Calculated properties

r2SCAN with HSE06's shift gives amorphous La0.88Ti0.12O1.56 (remark: a learned potential made the glass) a theoretical optical band gap Eg from the Tauc plot of 4.66 eV and a n (λ = 633 nm) of 2.103.
r²SCAN predicts that amorphous Ta41Al36Zr15Si8 oxide (remark: a learned potential made the glass) has a DC dielectric constant of 13.1.
r2SCAN with HSE06's shift predicts that amorphous Si53B25Ti22 oxide (remark: a learned potential made the glass) has a theoretical optical band gap Eg from the Tauc plot of 4.91 eV and a n (λ = 633 nm) of 1.628.
r2SCAN+rVV10 gives amorphous silicon aluminum oxynitride (Al/(Si+Al) = 0.24, N/(N+O) = 0.34) (remark: a learned potential made the glass) a mass per unit volume of 2.695 g/cm3, an elastic modulus (E) of 135 GPa, a mean cation coordination number of 4.02, an average distance between bonded atoms of 1.711 Å and a formation energy per atom of -2.26 eV atom⁻¹.
r2SCAN with HSE06's shift gives amorphous aluminum hafnium strontium oxynitride (Hf/(Al+Hf+Sr) = 0.17, Sr/(Al+Hf+Sr) = 0.06, N/(N+O) = 0.07) (remark: a learned potential made the glass) a theoretical optical band gap Eg from the Tauc plot of 5.20 eV and a n (λ = 633 nm) of 1.794.
r²SCAN predicts that amorphous Hf0.61Ti0.39O2 (remark: a learned potential made the glass) has a DC dielectric constant of 22.8.
r2SCAN with HSE06's shift gives amorphous S0.63Se0.23Ge0.14 (remark: a learned potential made the glass; this method failed a lab check: Tauc gap, between like materials) a theoretical optical band gap Eg from the Tauc plot of 2.21 eV.
r²SCAN gives amorphous Co0.55Fe0.25B0.1Ti0.1 (remark: a learned potential made the glass) a mass per unit volume of 7.786 g/cm3, an average distance between bonded atoms of 2.514 Å and a formation energy per atom of -0.0213 eV atom⁻¹.
r2SCAN with HSE06's shift predicts that amorphous In64Al24Zn12 oxide (remark: a learned potential made the glass) has a n (λ = 633 nm) of 2.024.
r²SCAN predicts that amorphous Co60Al20Ta11Fe9 alloy (remark: a learned potential made the glass) has a mass per unit volume of 8.819 g/cm3, a mean coordination number (MCN) of 12.5, an average distance between bonded atoms of 2.602 Å and a formation energy per atom of -0.0560 eV atom⁻¹.
r2SCAN+rVV10 predicts that amorphous Pb50Nb27Hf23 oxide (remark: a learned potential made the glass) has a mass per unit volume of 7.546 g/cm3, an elastic modulus (E) of 50.3 GPa, a mean cation coordination number of 5.46, an average distance between bonded atoms of 2.235 Å and a formation energy per atom of -2.49 eV atom⁻¹.
r2SCAN with HSE06's shift gives amorphous silicon aluminum oxynitride (Al/(Si+Al) = 0.17, N/(N+O) = 0.53) (remark: a learned potential made the glass) a theoretical optical band gap Eg from the Tauc plot of 5.01 eV and a n (λ = 633 nm) of 1.819.